We ran PET-OMAD-S+D3(BJ) (machine-learned potential) on WMoS2Te2 (P-6m2) (+0.5% uniaxial strain along [0001]) (remark: without LO-TO splitting) and found that its highest Γ-point phonon frequency is 426 cm^-1. We ran revPBE on cubic AuScZn$_{2}$ (Fm$\bar{3}$m) and found that its density of states within about 0.2 eV of the Fermi energy is 0.336 states/eV per atom and its mean Fermi velocity ⟨v$_{F}$⟩ is 6.323 10⁵ m/s. When rhombohedral Co$_{6}$MnO$_{8}$ (R$\bar{3}$m) is calculated with DFT-PBE (remark: doubtful), the magnetization M is 0.2 μB/atom. When Ni2In3 (P-3m1) (+1.5% biaxial strain in the (11-20) plane, other dimensions held) is calculated with DFT-PBEsol (remark: doubtful), the strain energy is 5.578 meV per atom.